Computed values

Task: estimate the DFT-r2SCAN result for an O atom (bonded to 1 In, 2 Ga and 1 Zn; 3.37 Å from the defect) at an O vacancy (charge +2; the missing O was bonded to 1 Ga and 2 Zn; nearest metals Ga at 2.0 Å, Ga at 3.0 Å, Zn at 3.0 Å, Zn at 3.0 Å and Ga at 3.1 Å) in a-InGaZnO4 model prepared by cooling at 270 K/ps (remark: such values missed their lab check; a learned potential made the glass; includes a lasting rearrangement of the glass).
Answer: ¹⁷O quadrupolar coupling constant C_Q -1.24 MHz and asymmetry parameter of the nuclear quadrupole interaction 0.22

Task: estimate the HSE06 on r²SCAN geometries result for an O atom (bonded to 2 In and 2 Zn; 2.86 Å from the defect) at an O vacancy holding one H (charge -1; as H on metal; the missing O was bonded to 2 In and 1 Zn; nearest metals In at 1.6 Å, In at 2.1 Å, In at 2.2 Å, Zn at 2.6 Å and Zn at 3.1 Å) in amorphous In-Ga-Zn-O (In:Ga:Zn = 3:1:1) (remark: such values missed their lab check; a learned potential made the glass; it may ionize in a larger cell; metals trap two of the electrons, and in HSE06 such forms are almost never as stable as charge +1).
Answer: ¹⁷O quadrupolar coupling constant C_Q -2.52 MHz

Task: estimate the DFT-r2SCAN result for an O atom (bonded to 2 In and 1 Zn at 1.91 to 2.09 Å) in amorphous In-Ga-Zn-O (In:Ga:Zn = 1:2:1) (quenched, defect-free, sample ID 4) (remark: such values missed their lab check; a learned potential made the glass).
Answer: ¹⁷O quadrupolar coupling constant C_Q 5.81 MHz and asymmetry parameter of the nuclear quadrupole interaction 0.15

Task: estimate the r²SCAN with semicore states result for an O atom (bonded to 2 In and 1 Ga at 1.81 to 2.17 Å) in amorphous In-Ga oxide (In:Ga = 1:1) (defect-free, quenched sample 2) (remark: such values missed their lab check; a learned potential made the glass).
Answer: ¹⁷O quadrupolar coupling constant C_Q 3.95 MHz

Q: What does LAK on r²SCAN geometries give for an O atom (bonded to 3 Ga at 1.90 to 2.00 Å) in amorphous Ga2O3 (quenched, defect-free, sample ID 1) (remark: such values missed their lab check; a learned potential made the glass)?
A: The ¹⁷O quadrupolar coupling constant C_Q is 5.06 MHz.

Task: estimate the DFT-r2SCAN result for an O atom (bonded to 3 Ga; 3.17 Å from the defect) at an O vacancy (charge 0; the missing O was bonded to 3 Ga; nearest metals Ga at 1.5 Å, Ga at 1.8 Å, Ga at 2.1 Å, Ga at 3.2 Å and Ga at 3.5 Å) in amorphous In-Ga oxide (In:Ga = 1:5) (remark: such values missed their lab check; a learned potential made the glass).
Answer: ¹⁷O quadrupolar coupling constant C_Q 3.77 MHz and asymmetry parameter of the nuclear quadrupole interaction 0.79

Task: estimate the HSE06 on r²SCAN geometries result for an O atom (bonded to 3 In and 1 Zn at 1.93 to 2.34 Å) in amorphous In-Ga-Zn-O (In:Ga:Zn = 2:1:2) (quenched, defect-free, sample ID 4) (remark: such values missed their lab check; a learned potential made the glass).
Answer: ¹⁷O quadrupolar coupling constant C_Q -1.29 MHz

Q: What does r²SCAN with semicore states give for an O atom (bonded to 3 In and 1 Zn at 2.01 to 2.25 Å) in amorphous In-Ga-Zn-O (In:Ga:Zn = 5:1:3) (quenched, defect-free, sample ID 1) (remark: such values missed their lab check; a learned potential made the glass; the sign means little, as η is near 1)?
A: The ¹⁷O quadrupolar coupling constant C_Q is 1.83 MHz.

Q: What does DFT-r2SCAN give for an O atom (bonded to 2 In and 1 Ga; 3.81 Å from the defect) at interstitial H (charge +1; as a hydroxyl; nearest metals Ga at 2.4 Å, Ga at 2.7 Å, In at 2.8 Å, Ga at 3.1 Å and Ga at 3.4 Å) in amorphous In-Ga-Zn-O (In:Ga:Zn = 3:2:1) (remark: such values missed their lab check; a learned potential made the glass)?
A: The ¹⁷O quadrupolar coupling constant C_Q is 5.34 MHz and the asymmetry parameter of the nuclear quadrupole interaction is 0.48.

Task: estimate the LAK on r²SCAN geometries result for an O atom (bonded to 1 In and 2 Ga; 3.80 Å from the defect) at an O vacancy holding one H (charge -1; as H on metal; the missing O was bonded to 1 In, 1 Ga and 1 Zn; nearest metals In at 2.2 Å, In at 2.6 Å, Ga at 3.3 Å, Zn at 3.6 Å and Ga at 3.8 Å) in amorphous In-Ga-Zn-O (In:Ga:Zn = 2:1:1) (remark: such values missed their lab check; a learned potential made the glass; it may ionize in a larger cell; metals trap two of the electrons, and in HSE06 such forms are almost never as stable as charge +1; includes a lasting rearrangement of the glass).
Answer: ¹⁷O quadrupolar coupling constant C_Q 5.46 MHz

Task: estimate the LAK on r²SCAN geometries result for an O atom (bonded to 1 In, 1 Ga and 1 Zn; 2.99 Å from the defect) at an O vacancy (charge 0; the missing O was bonded to 1 In, 1 Ga and 2 Zn; nearest metals Ga at 1.5 Å, Zn at 1.5 Å, Zn at 2.3 Å, In at 2.7 Å and Ga at 3.4 Å) in amorphous In-Ga-Zn-O (In:Ga:Zn = 1:3:2) (remark: such values missed their lab check; a learned potential made the glass).
Answer: ¹⁷O quadrupolar coupling constant C_Q 5.61 MHz

Q: What does DFT-r2SCAN give for an O atom (bonded to 1 In and 3 Zn; 3.72 Å from the defect) at an O vacancy holding one H (charge +1; as H on metal; the missing O was bonded to 1 In, 1 Ga and 1 Zn; nearest metals Ga at 1.9 Å, Zn at 2.3 Å, In at 2.6 Å, Zn at 3.0 Å and In at 3.5 Å) in amorphous In-Ga-Zn oxide (In:Ga:Zn = 4:2:3) (remark: such values missed their lab check; a learned potential made the glass; the sign means little, as η is near 1)?
A: The ¹⁷O quadrupolar coupling constant C_Q is -2.10 MHz and the asymmetry parameter of the nuclear quadrupole interaction is 0.93.

Q: What does DFT-r2SCAN give for an O atom (bonded to 3 In and 1 Zn at 1.98 to 2.34 Å) in amorphous In-Zn oxide (In:Zn = 1:1) (defect-free, quenched sample 4) (remark: such values missed their lab check; a learned potential made the glass)?
A: The ¹⁷O quadrupolar coupling constant C_Q is 2.81 MHz and the asymmetry parameter of the nuclear quadrupole interaction is 0.52.

Task: estimate the HSE06 on r²SCAN geometries result for an O atom (bonded to 4 In; 3.42 Å from the defect) at an O vacancy holding one H (charge -1; as H on metal; the missing O was bonded to 3 In; nearest metals In at 2.1 Å, In at 2.2 Å, In at 2.4 Å, Ga at 2.9 Å and In at 3.5 Å) in amorphous In-Ga-Zn-O (In:Ga:Zn = 10:1:1) (remark: such values missed their lab check; a learned potential made the glass; it may ionize in a larger cell; metals trap two of the electrons, and in HSE06 such forms are almost never as stable as charge +1; includes a lasting rearrangement of the glass).
Answer: ¹⁷O quadrupolar coupling constant C_Q 2.30 MHz

Q: What does DFT-r2SCAN give for an O atom (bonded to 3 In at 2.07 to 2.11 Å) in amorphous In-Ga-Zn oxide (In:Ga:Zn = 4:1:1) (defect-free, quenched sample 1) (remark: such values missed their lab check; a learned potential made the glass)?
A: The ¹⁷O quadrupolar coupling constant C_Q is 5.06 MHz and the asymmetry parameter of the nuclear quadrupole interaction is 0.29.

Q: What does LAK on r²SCAN geometries give for an O atom (bonded to 3 In and 1 Ga at 1.94 to 2.28 Å) in amorphous In-Ga-Zn-O (In:Ga:Zn = 3:1:2) (quenched, defect-free, sample ID 4) (remark: such values missed their lab check; a learned potential made the glass)?
A: The ¹⁷O quadrupolar coupling constant C_Q is -2.77 MHz.

Task: estimate the LAK on r²SCAN geometries result for an O atom (bonded to 4 In; 3.06 Å from the defect) at interstitial H (charge -1; as H on metal; nearest metals In at 1.9 Å, In at 2.0 Å, Ga at 3.0 Å, In at 3.1 Å and In at 3.4 Å) in amorphous In-Ga oxide (In:Ga = 3:1) (remark: such values missed their lab check; a learned potential made the glass; usually not the lowest form at this charge; includes a lasting rearrangement of the glass).
Answer: ¹⁷O quadrupolar coupling constant C_Q -2.15 MHz

Task: estimate the DFT-r2SCAN result for an O atom (bonded to 2 In and 1 Ga; 3.13 Å from the defect) at interstitial H (charge -1; as a hydroxyl; nearest metals Zn at 2.4 Å, Zn at 2.5 Å, In at 2.8 Å, In at 2.9 Å and In at 2.9 Å) in amorphous In-Ga-Zn-O (In:Ga:Zn = 2:2:1) (remark: such values missed their lab check; a learned potential made the glass; metals trap two of the electrons, and in HSE06 such forms are almost never as stable as charge +1; includes a lasting rearrangement of the glass).
Answer: ¹⁷O quadrupolar coupling constant C_Q 3.97 MHz and asymmetry parameter of the nuclear quadrupole interaction 0.51

Q: What does DFT-r2SCAN give for an O atom (bonded to 3 Ga at 1.87 to 1.99 Å) in amorphous In-Ga-Zn-O (In:Ga:Zn = 2:3:1) (quenched, defect-free, sample ID 2) (remark: such values missed their lab check; a learned potential made the glass)?
A: The ¹⁷O quadrupolar coupling constant C_Q is 5.60 MHz and the asymmetry parameter of the nuclear quadrupole interaction is 0.34.

Task: estimate the r²SCAN with semicore states result for an O atom (bonded to 4 In at 2.07 to 2.21 Å) in amorphous In2O3 (quenched, defect-free, sample ID 3) (remark: such values missed their lab check; a learned potential made the glass; the sign means little, as η is near 1).
Answer: ¹⁷O quadrupolar coupling constant C_Q 2.75 MHz

Q: What does LAK on r²SCAN geometries give for an O atom (of a hydroxyl; neighbours In at 2.25 Å (which has 5 O), In at 2.27 Å (6 O), In at 2.34 Å (6 O); H at 0.994 Å; 0.99 Å from the defect) at interstitial H (charge -1; as a hydroxyl; nearest metals Zn at 2.6 Å, In at 2.7 Å, In at 2.8 Å, Zn at 2.9 Å and Zn at 2.9 Å) in amorphous In-Zn oxide (In:Zn = 1:3) (remark: such values missed their lab check; a learned potential made the glass; it may ionize in a larger cell; metals trap two of the electrons, and in HSE06 such forms are almost never as stable as charge +1)?
A: The ¹⁷O quadrupolar coupling constant C_Q is -5.11 MHz and the asymmetry parameter of the nuclear quadrupole interaction is 0.41.

Task: estimate the HSE06 on r²SCAN geometries result for an O atom (bonded to 1 In and 3 Zn; 2.67 Å from the defect) at an O vacancy holding two H (charge +2; as one H on metal and a hydroxyl; the missing O was bonded to 1 In and 3 Zn; nearest metals Zn at 1.8 Å, In at 2.0 Å, Zn at 2.4 Å, Zn at 2.4 Å and In at 3.6 Å) in amorphous In-Ga-Zn-O (In:Ga:Zn = 5:1:6) (remark: such values missed their lab check; a learned potential made the glass; includes a lasting rearrangement of the glass; the sign means little, as η is near 1).
Answer: ¹⁷O quadrupolar coupling constant C_Q -3.46 MHz

Q: What does HSE06 on r²SCAN geometries give for an O atom (bonded to 1 Ga and 3 Zn at 1.97 to 2.05 Å) in amorphous In-Ga-Zn-O (In:Ga:Zn = 1:1:4) (quenched, defect-free, sample ID 2) (remark: such values missed their lab check; a learned potential made the glass)?
A: The ¹⁷O quadrupolar coupling constant C_Q is -2.20 MHz.